DFT results

compound & system & method & remark & Bader charge of the reacting Ru atom at the transition state [e] & Bader charge of the reacting C atom at the transition state [e] & Bader charge of the reacting H atom at the transition state [e] \\
\hline
clean (0001) surface of ruthenium & reaction SiMe2(C2H4CF3)(NMe2) → C7H15F3NSi* + H* (by C-H scission; SiMe2(C2H4CF3)(NMe2) = (dimethylamino)dimethyl(3,3,3-trifluoropropyl)silane), 1.01 nm² of surface per supercell & r2SCAN+rVV10 & crowded by its periodic images & 0.06 & -0.96 & -0.02 \\